DFT results

r²SCAN+rVV10 run on Sc5Sb4Te in I4/m, tetragonal finished: interband part of Im ε(ω) at a photon energy of 0.5 eV = 4.7, interband part of Im ε(ω) at a photon energy of 0.75 eV = 7.7, interband part of Im ε(ω) at a photon energy of 1 eV = 10, interband part of Im ε(ω) at a photon energy of 1.25 eV = 11, interband part of Im ε(ω) at a photon energy of 1.5 eV = 11, interband part of Im ε(ω) at a photon energy of 2 eV = 13
r²SCAN run on SrIrVO6 in C2, monoclinic finished: m*_DOS (electrons) = 17 m_e, Nc at room temperature = 1.8e+21 cm⁻³, energy difference from the first conduction band to the next with the same spin = 0.01 eV, effective mass (holes) = 15 m_e, m*_DOS,h = 14 m_e, hole effective density of states (Nv) at room temperature = 1.3e+21 cm⁻³
r²SCAN run on Sc4Ru7As6 in Im-3m, cubic finished: ⟨q_Bader⟩(Sc) = 1.65 e, ⟨q_Bader⟩(Ru) = -0.41 e, ⟨q_Bader⟩(As) = -0.62 e
r²SCAN run on Sc4PtGe3 in Pmm2 finished: small-sphere absorption in water over the 400–700 nm range = 17 μm²/μm³, small-sphere absorption in water over the 700–1350 nm range = 5.8 μm²/μm³